When tetragonal LaScSb in I4/mmm, #139 is calculated with r2SCAN+rVV10, the calculated density is 5.91 g/cm^3, the energy above the convex hull of competing phases is -33 meV per atom and the cohesive energy E$_c$ is 4.79 eV/atom.
When tetragonal BaZnSi in P4/nmm, #129 is calculated with GGA-PBE, the calculated density is 4.92 g/cm^3, the energy above the convex hull of competing phases is 34 meV per atom, the cohesive energy E$_c$ is 2.88 eV/atom and the DOS at E$_F$ is 0.12 per eV per atom.